Simulation summary

Within HSE, orthorhombic KVO2(IO3)2·H2O in P2_12_12_1 is found to have a calculated minimum vertical gap between the valence and conduction bands of 4.57 eV, a calculated E_g^SOC of 4.45 eV and a calculated smallest same-k valence-to-conduction gap with SOC of 4.53 eV.
SrIrCl6 in C2/m was studied in HSE, where its calculated minimum vertical gap between the valence and conduction bands equals 1.15 eV.
monoclinic UCoRbN3 in P2_1/m was studied in r²SCAN, where its calculated minimum vertical gap between the valence and conduction bands equals 0.40 eV and its calculated E_g^SOC equals 0.31 eV.
C4H5N3O2 in P21/c was studied in HSE, where its calculated minimum vertical gap between the valence and conduction bands equals 5.18 eV and its calculated E_g^SOC equals 5.18 eV.
NaInGa2Cl8 in P-3 was studied in HSE, where its calculated minimum vertical gap between the valence and conduction bands equals 5.74 eV and its calculated E_g^SOC equals 5.49 eV.
rhombohedral Cs2B12Br12 in R-3 was studied in HSE, where its calculated minimum vertical gap between the valence and conduction bands equals 3.89 eV and its calculated E_g^SOC equals 3.86 eV.
rhombohedral Eu2PBr in R-3m was studied in HSE, where its calculated minimum vertical gap between the valence and conduction bands equals 0.77 eV.
Within HSE, C24H28B2N4Ni in P-1 is found to have a calculated minimum vertical gap between the valence and conduction bands of 4.13 eV and a calculated E_g^SOC of 4.09 eV.
PaPu4O10 in I4/m was studied in HSE, where its calculated minimum vertical gap between the valence and conduction bands equals 0.19 eV.
Within HSE, Li2Ni3RhO8 in C2/m is found to have a calculated minimum vertical gap between the valence and conduction bands of 1.20 eV.
Within r²SCAN+rVV10, hexagonal AuCsCl2 in P6_3/mmc is found to have a calculated minimum vertical gap between the valence and conduction bands of 3.94 eV and a calculated E_g^SOC of 3.67 eV.
trigonal ZnPm6Si2S14 in P3 was studied in HSE (remark: 4f levels left out), where its calculated minimum vertical gap between the valence and conduction bands equals 2.89 eV.
triclinic C4H10I3NZr in P-1 was studied in HSE, where its calculated minimum vertical gap between the valence and conduction bands equals 2.91 eV, its calculated E_g^SOC equals 2.82 eV and its calculated smallest same-k valence-to-conduction gap with SOC equals 2.82 eV.
MgV5O10 in P1 was studied in HSE, where its calculated minimum vertical gap between the valence and conduction bands equals 1.88 eV.
rhombohedral GaPb4Sb3O13 in R3m was studied in HSE, where its calculated minimum vertical gap between the valence and conduction bands equals 2.83 eV, its calculated E_g^SOC equals 2.10 eV and its calculated smallest same-k valence-to-conduction gap with SOC equals 2.72 eV.
Within HSE, monoclinic PaCs2S3 in C2/m is found to have a calculated minimum vertical gap between the valence and conduction bands of 2.44 eV.